{"compound": "CsKNb2O6", "space_group": "Amm2", "method": "r2SCAN", "electron effective mass m* [m0]": 0.73}
{"compound": "rhombohedral Tl3AsS3", "space_group": "R3m", "system": "ε_biax = +1.6% in the (0001) plane", "method": "SevenNet-0 (machine-learned potential)", "remark": "doubtful: it relaxed to a cell whose proportions differ from the given one's by over 8%", "strain energy [meV atom⁻¹]": 0.316, "mean in-plane stress (negative in compression) [GPa]": 0.119}
{"compound": "monoclinic Pb3Te2Br2", "space_group": "C2/m", "method": "PBEsol", "remark": "doubtful", "harmonic average of the effective mass of holes over crystal directions [m0]": 0.456}
{"compound": "trigonal AuCu2Te6", "space_group": "P-31m", "method": "PBEsol", "bulk modulus K [GPa]": 77}
{"compound": "Hg4Se3Te", "space_group": "R3m", "method": "Stillinger-Weber (force field)", "remark": "without LO-TO splitting", "highest optical phonon frequency at Γ [cm⁻¹]": 212}
{"compound": "MgCu2F12", "space_group": "P-4m2", "system": "on the lattice of MgAu2F12", "method": "r2SCAN+D3(BJ)", "mean NN distance [Å]": 1.821, "⟨dNN⟩ (Cu site, 6-fold coordination) [Å]": 1.793}
{"compound": "tetragonal MoW4Ge3", "space_group": "I4/mcm", "system": "cell parameters taken from Nb4MoGe3", "method": "PET-MAD-S 1.6 (machine-learned potential)", "G_Hill [GPa]": 58.89, "VRH-averaged elastic modulus E [GPa]": 156.0, "second-order elastic constant C11 [GPa]": 292.2, "second-order elastic constant C12 [GPa]": 118.7, "second-order elastic constant C13 [GPa]": 84.04, "second-order elastic constant C33 [GPa]": 205.9}
{"compound": "Ti4ZrFe5", "space_group": "P4/mmm", "method": "MS-PBEl", "electronic density of states near the Fermi level (within about 0.2 eV) [states/eV per atom]": 0.218}
{"compound": "tetragonal Mn4V2GeSi", "space_group": "P4/mmm", "system": "ordered P4/mmm structure with 67% unlike-atom pairs", "method": "r2SCAN", "remark": "doubtful", "atomic volume [A^3/atom]": 11.5}
{"compound": "triclinic ordered SnS0.5Se1.5", "space_group": "P-1", "method": "vdW-DF2", "remark": "doubtful", "harmonic average of the effective mass of holes over crystal directions [m0]": 0.937}
{"compound": "triclinic Al4SiGeS10", "space_group": "P1", "method": "PET-OMat-S (machine-learned potential)", "remark": "without LO-TO splitting", "highest optical phonon frequency at Γ [cm⁻¹]": 574}
{"compound": "In2PAs", "space_group": "P3m1", "method": "LDA", "second-order elastic constant C44 [GPa]": 24.99, "Voigt-Reuss-Hill Poisson ratio ν_VRH": 0.298, "theoretical Vickers hardness (Hv, empirical model) [GPa]": 4.619, "polycrystalline longitudinal elastic wave velocity vl [km s⁻¹]": 4.444, "transverse sound velocity vt of the polycrystalline aggregate [km s⁻¹]": 2.382, "θD from elastic constants [K]": 267.9}
{"compound": "hexagonal ZnTe", "space_group": "P6422", "method": "GLLB-SC", "electron effective mass m* [m0]": 0.06, "expt.": "ZnTe (F-43m): electron mass = 0.124 m_e"}
{"compound": "rhombohedral Al2YCNO", "space_group": "R-3m", "method": "PBEsol", "remark": "doubtful: the gap is so narrow that the bands may be inverted", "harmonic average of the effective mass of holes over crystal directions [m0]": 0.449}
{"compound": "tetragonal TiSc2MgO", "space_group": "P4/mmm", "method": "vdW-DF-C09", "electronic density of states near the Fermi level (within about 0.2 eV) [states/eV per atom]": 0.737}
{"compound": "trigonal Mn2GeBr6", "space_group": "P-31c", "method": "HSE06", "theoretical energy gap [eV]": 4.11}
{"compound": "tetragonal PdSr3Na", "space_group": "I4mm", "method": "PBEsol", "remark": "without LO-TO splitting", "highest optical phonon frequency at Γ [cm⁻¹]": 149}
{"compound": "Cu3NbSe3Te", "space_group": "R3m", "method": "TASK", "strong-absorption onset (α = 10 μm⁻¹) [eV]": 2.344, "reflectivity R(λ = 589 nm) [%]": 28.89, "refractive index at 589 nm": 3.324, "extinction coefficient κ (λ = 589 nm)": 0.034, "refractive index at 193 nm": 1.932, "extinction coefficient κ (λ = 193 nm)": 1.454}
{"compound": "rhombohedral ordered RhAl0.625Ga0.375", "space_group": "R3", "method": "r2SCAN", "atomic volume [A^3/atom]": 13.8}
{"compound": "rhombohedral CuLuO2", "space_group": "R-3m", "method": "LDA", "atomic volume [A^3/atom]": 13.9}
{"compound": "BaGeBr6", "space_group": "Fm-3m", "method": "PET-MAD-S 1.6 (machine-learned potential)", "formation energy [eV per atom]": -1.21}
{"compound": "BaTl2Se2O8", "space_group": "R-3m", "method": "SevenNet-0 (machine-learned potential)", "lowest ω_opt(Γ) (< 0 if imaginary) [cm⁻¹]": -40.24}
{"compound": "monoclinic CI3F3Si", "space_group": "C2/m", "method": "HSE06+D3", "theoretical energy gap [eV]": 4.08}
{"compound": "trirutile-type TiLi2F6", "system": "ε_biax = +0.8% in the (100) plane", "method": "evGW0@r2SCAN", "theoretical energy gap [eV]": 9.54}
{"compound": "monoclinic MgSb4", "space_group": "P21/c", "method": "PBEsol", "⟨dNN⟩ (Mg site, 6-fold coordination) [Å]": 2.985}
{"compound": "tetragonal MgNaSb", "space_group": "P4/nmm", "system": "+2% strain along the [110] axis, no transverse cell relaxation", "method": "PBEsol", "remark": "doubtful", "average high-frequency dielectric constant": 9.481, "direction-averaged n(0)": 3.079}
{"compound": "rhombohedral Sr2PI", "space_group": "R-3m", "system": "cell parameters taken from Sr2AsI", "method": "mBJ", "remark": "doubtful", "harmonic average of the effective mass of holes over crystal directions [m0]": 1.193}
{"compound": "Au4Ga4TeSe7", "space_group": "Pm", "method": "r2SCAN", "electron effective mass m* [m0]": 0.46}
{"compound": "orthorhombic Al5Pt3Ti", "space_group": "Imm2", "system": "+1% uniaxial strain parallel to [100]", "method": "PBEsol", "atomic volume [A^3/atom]": 17.4}
{"compound": "trigonal InNbHfC", "space_group": "P-3m1", "method": "r2SCAN+SOC", "electronic density of states near the Fermi level (within about 0.2 eV) [states/eV per atom]": 0.280}
{"compound": "orthorhombic Hg2ZnTe3", "space_group": "Cmc21", "method": "PET-MAD-S 1.6+D3(BJ) (machine-learned potential)", "G_Hill [GPa]": 16.07, "VRH-averaged elastic modulus E [GPa]": 42.99, "Voigt-Reuss-Hill Poisson ratio ν_VRH": 0.338, "polycrystalline longitudinal elastic wave velocity vl [km s⁻¹]": 3.005, "transverse sound velocity vt of the polycrystalline aggregate [km s⁻¹]": 1.486, "θD from elastic constants [K]": 155.9}
{"compound": "tetragonal SnCr8", "space_group": "I4/mmm", "system": "cell parameters taken from Fe8Sn", "method": "PBEsol", "mean NN distance [Å]": 2.393, "⟨dNN⟩ (Cr site, 12-fold coordination) [Å]": 2.575}